| Compound | Symmetry | Case | Theory | Remark | Result | measured |
|---|---|---|---|---|---|---|
| threefold-coordinated Ga with a dangling bond, bonded to two As and one O, near the interface of Al₂O₃ on the cation-terminated In₀.₅Ga₀.₅As(001) surface | - | 0.5 Å into the In0.5Ga0.5As from interface 2, the lower cation-terminated (001) face of In0.5Ga0.5As against Al2O3, total charge 0, reaction: Ga-H + HF → Ga-F + H2 | r2SCAN+rVV10 | one path at one site in one model; not checked against measurements | forward barrier 0.13 eV; reverse barrier 0.81 eV; reaction energy (final less initial state) -0.68 eV | - |
| wurtzite GaN | P63mc | Zn on Ga's site, charge 0, spin 1/2, about Cs symmetry | DD-PBE0 on HSE06 geometries | - | net spin on all the Ga atoms -0.03 electrons; net spin on all the N atoms 0.99 electrons; net spin on all the Zn atoms 0.03 electrons | - |
| gas-phase dissociative electron attachment e⁻ + MoCp2Br → MoCpBr⁻ + Cp | - | - | PBE0-D3(BJ)//ωB97X-D3(BJ) | not checked against measurements | thermochemical threshold energy at 0 K 2.76 eV | - |
| Sb-substituted m-phase HfO₂ (P21/c) with a Sb cation fraction of 18.8% and a compensating O-vacancy fraction of 4.69% | - | stress-free, one quasi-random Hf26Sb6O61 cell | r2SCAN+rVV10 | not checked against measurements | energy relative to the polar Pca21 phase 0.0 meV per formula unit | - |
| surface scission of the Ni–CH₃NC(CH₃)NCH₂ bond, Ni(CH₃NC(CH₃)NCH₂)* → Ni* + CH₃NC(CH₃)NCH₂*, on NiSi(111) with mixed Ni/Si termination | - | - | rev-vdW-DF2 | this method puts whole depositions too far uphill | reaction energy (each species adsorbed separately) 0.20 eV | - |
| surface decomposition of HCHO* to HCO* + H* on the Al termination of Al₃Ta(110) | - | - | r2SCAN+rVV10//rev-vdW-DF2 | the same calculation in rev-vdW-DF2 missed its lab check | activation barrier from the adsorbed reactant 1.06 eV; energy of the transition state relative to the gas-phase reactant -0.68 eV | - |
| gas-phase electron-impact dissociative ionization e + CH₂FCHF₂ → CHF₂⁺ + CH₂F + 2e | - | parent molecule: 1,1,2-trifluoroethane | PBE0-D3(BJ)//ωB97X-D3(BJ) | - | thermochemical threshold energy at 0 K 12.60 eV | - |
| N3≡Ga• dangling bond near the SiO₂/Al₀.₂₅Ga₀.₇₅N polar-face interfaces | - | 0.6 Å into the Al0.25Ga0.75N from interface 1, the metal face, (0001), of Al0.25Ga0.75N against SiO2, total charge 0, reaction: Ga• + H2 → Ga-H + H | RPBE | one path at one site in one model; the H2 is bound to the site; the released atom ends up bonded, not free; not checked against measurements | forward barrier 1.03 eV; reverse barrier 0.80 eV; reaction energy (final less initial state) 0.22 eV | - |
| monolayer WS2 on a polar monolayer of CuBiP2S6 | - | 2×2 on 1×1 cells, the polar layer strained to fit, as the polar layer's dipole switches from away from WS2 to toward it | rev-vdW-DF2 with spin-orbit coupling | not checked against measurements | change in the mean electrostatic potential at WS2's atoms relative to the polar layer's 0.259 V | - |
| aqueous Si-Br scission on post-halogen-etch Si (Si(SiH₃)₃-Br cluster) with F⁻ as the attacking species | - | 3 further explicit waters, etchant at 1 mol/L, associative path | ωB97M-V/SMD//B3LYP-D4 | this method missed its lab check; no saddle was found, so a constrained structure stands in for it | Gibbs energy of the second transition state relative to the separated reactants (Si-Br breaks, 25 °C) 3.9 kJ/mol | - |
| clean NiAl(110) surface | - | reaction aniline → C6H6N* + H* (by C-H scission), 0.92 nm² cell | r2SCAN+rVV10 | not checked against measurements | reaction energy (from the separated reactants to the adsorbed products) -0.73 eV | - |
| rutile-structured TiO₂ with 2 scandium substituted for titanium and 1 missing oxygen atom per 8 formula units | - | lowest arrangement found, (001) film at -2% biaxial strain, space group Imm2 | HSE06 on r2SCAN+rVV10 geometries | not checked against measurements | calculated band gap 3.98 eV | - |
| free-standing (110) slab of cubic (Fm-3m) HfO₂ with 8 cation layers | - | with 3 H2O taken up on each face per 36 Å² cell | r2SCAN+rVV10 | not checked against measurements; the film left that phase as it relaxed, and what it became depends on the search; some molecules are loosely bound and turn easily; sensitive to the arrangement of H | change from the bulk in the spacing between cation layers 1 and 2 (counted from the face with the higher vacuum level) -9.1 %; change from the bulk in the spacing between cation layers 2 and 3 (counted from the face with the higher vacuum level) 13.9 %; change from the bulk in the spacing between cation layers 3 and 4 (counted from the face with the higher vacuum level) -9.5 %; change from the bulk in the spacing between cation layers 4 and 5 (counted from the face with the higher vacuum level) 14.0 %; change from the bulk in the spacing between cation layers 5 and 6 (counted from the face with the higher vacuum level) -9.2 %; change from the bulk in the spacing between cation layers 6 and 7 (counted from the face with the higher vacuum level) 13.2 % | - |
| amorphous InGaZnO4 of low density (5.53 g/cm³) | - | Ga atom (bonded to 4 O and 1 H; to 4 O without the defect; 1.80 Å from the defect) at interstitial H (charge -1; as H on metal; nearest metals Zn at 1.7 Å, Ga at 1.8 Å, Zn at 2.2 Å, Ga at 2.9 Å and Ga at 3.1 Å) | HSE06 on r2SCAN geometries | such values missed their lab check; a learned potential made the glass; usually not the lowest form at this charge | quadrupole coupling C_Q of ⁷¹Ga -10.8 MHz | - |
| amorphous Ga2O3 | - | Ga atom (bonded to 4 O at 1.81 to 1.86 Å) (the higher in coupling of 2 such), defect-free, quenched sample 4 | HSE06 on r2SCAN geometries | such values missed their lab check; a learned potential made the glass | quadrupole coupling C_Q of ⁷¹Ga 9.9 MHz | - |
| Ru(0001), with a quarter layer of O in hcp hollows (2×2) | - | In atom (in CH3In; bonded to C, and to 3 Ru of the surface) of reacted InMe3 (split into CH3In (on Ru) and 2 × CH3 (on Ru)), coverage 0.99 per nm² | RPBE ΔSCF on r2SCAN+rVV10 geometries | its lab check passed, but had no case like this; its calibration, in a metal, may not carry over; other products may be lower | core-level In 3d5/2 binding energy (from the Fermi level, calibrated to one measured line) 444.02 eV | - |
| Hf(NH)I on the Hf/N-terminated (100) surface of HfN | - | - | rev-vdW-DF2 | this method missed its lab check; the program warned about an electronic state | formation energy (against Hf(s), HI(g), NH3(g) and H2(g)) -3.33 eV | - |
| rutile SnO2 | P42/mnm | Si on Sn's site, charge +1, spin 1/2, about C2v symmetry, nucleus: O with 1 Si at 1.82 Å and 2 Sn at 2.12 to 2.14 Å, 2.64 Å from the atom with the most spin, mean of 4 alike | r2SCAN on HSE06 geometries | - | quadrupole coupling eQVzz/h of ¹⁷O 5.52 MHz; net spin on the atom (in its Voronoi cell) 0.046 electrons | - |
| amorphous SiO2 with 4.1 OH per nm² | - | C atom (in C8H18N2W; bonded to 3 H and C; one of 6 alike) of the adsorbed product of the step O-H* + O-W(NtBu)2(NMe2)* → (O)2W(NtBu)2* + HNMe2 (earlier: W(NtBu)2(NMe2)2 binds at O-H and loses NMe2 as HNMe2), coverage 0.69 per nm² | r2SCAN+rVV10 | one small patch, and a learned potential made the glass; the surface is metastable, as it has a lower form; the product may have lower forms | bond length C-H 1.09 Å; bond length C-C 1.53 Å; height above the adsorbate-free surface's top heavy atom 1.0 Å | - |
| single Cr adatom on a clean TiN(111) slab terminated by Ti | - | - | rev-vdW-DF2 | the program warned about an electronic state | distance to the nearest Ti atom (at the easiest hop's saddle) 2.58 Å; height above the clean surface's outermost atom (at the easiest hop's saddle) 2.07 Å; Bader charge (at the easiest hop's saddle) -0.35 e; magnitude of its Hirshfeld spin moment (at the easiest hop's saddle) 3.92 μB | - |
| an isolated pair of neutral Ni and Te atoms | - | lowest electronic state found, spin-unrestricted | scalar-relativistic Hartree-Fock | unlike r2SCAN's | net number of unpaired spins (0.35 Å apart) 2; net number of unpaired spins (0.4 Å apart) 0.00; net number of unpaired spins (1.2 Å apart) 0.00; net number of unpaired spins (2.2 Å apart) 4 | - |
| hydrogen-covered silicon (001) 2×1 surface | - | reaction SiH2(g) + H* → SiH3* (insertion in a surface bond) at a surface Ge atom next to Si, 2.36 nm² cell | r2SCAN+rVV10 | not checked against measurements; a structure isn't fully relaxed | reaction energy (from the separated reactants to the product) -3.10 eV | - |
| tantalum mononitride (TaN) | P6̄2m, No. 189 | Clᵢ center, another low site, Cl takes a site of N and pushes that atom out, Cl next to 5 Ta and 6 N, host N displaced off the lattice sites, 0.16 Å from the nearest ideal N site | r2SCAN | - | Bader charge of Cl -0.90 e; Bader volume of Cl 13.6 Å³ | - |
| an adlayer of SiCl on Mo(110) | - | 1.12 nm² cell | r2SCAN+rVV10//rev-vdW-DF2 | the surface itself rearranges; at best metastable in rev-vdW-DF2; a forced packing, past saturation | mean formation energy per adsorbate (14.3 per nm², against SiH4(g), HCl(g) and H2(g)) -0.79 eV | - |
| NMe3 adsorbed on bare CoSi2(111), ending in a Si-Co-Si trilayer | - | coverage 0.91 per nm², intact | r2SCAN+rVV10 | - | net Bader charge on the adsorbate -0.02 e; work function change on adsorption -1.36 eV | - |
| reactant complex of the gas-phase reaction Ru(C2H5)Cp(CO) + SiH3NHSiH3 → RuH(N(SiH3)2)(C2H5)Cp(CO) | - | singlet; second reactant: a molecular model of an imide bridge; surface modeled: silicon nitride | ωB97X-D3(BJ) | - | H-N distance (bond that the reaction breaks) 1.02 Å; H-N Mayer bond order (bond that the reaction breaks) 0.89; Ru-H distance (bond that the reaction forms) 2.63 Å; Ru-H Mayer bond order (bond that the reaction forms) 0.04; Ru-N distance (bond that the reaction forms) 2.20 Å; Ru-N Mayer bond order (bond that the reaction forms) 0.37 | - |
| anyuiite (AuPb₂) | - | - | r2SCAN | - | lattice constant a 7.405 Å; lattice constant c 5.740 Å | a = 7.39, c = 5.61 Å (anyuiite) |
| gaseous SiMe2(OEt)2 | - | name: diethoxydimethylsilane | PBE0-D3(BJ)//ωB97X-D3(BJ) | not checked against measurements | vertical ionization energy 9.46 eV; adiabatic ionization energy 8.95 eV | - |
| gas-phase dissociation Ta(NtBu)Br3⁺ → Ta(NtBu)Br2 + Br⁺ | - | - | ωB97M-V//ωB97X-D3(BJ) | not checked against measurements | dissociation energy at 0 K 6.83 eV | - |
| Σ41 (540)[001] symmetric tilt grain boundary in fcc Ag | - | - | PBEsol | the same calculation in r2SCAN missed its lab check; a lower structure may exist; may depend on the cell's size | grain boundary energy 0.403 J/m² | - |
| H atom transfer from adsorbed CH₂CHCCH to the Al-terminated θ-CuAl₂(001) surface, leaving CHCHCCH* | - | - | r2SCAN+rVV10//rev-vdW-DF2 | not checked against measurements | reaction energy (each species adsorbed separately) 0.49 eV | - |
| hydroxylated m-ZrO₂(1̄11), bridging OH coverage 4.5 nm⁻² | - | bis(ethylbenzene)molybdenum adsorbed, 1.33 nm² cell | r2SCAN+rVV10 | - | change in the cell's dipole moment on adsorption (positive if its positive end points outward) 0.31 e Å; zero-point correction to the adsorption energy 0.03 eV; harmonic entropy of adsorption (250 °C, 1 bar) -204 J/(mol K) | - |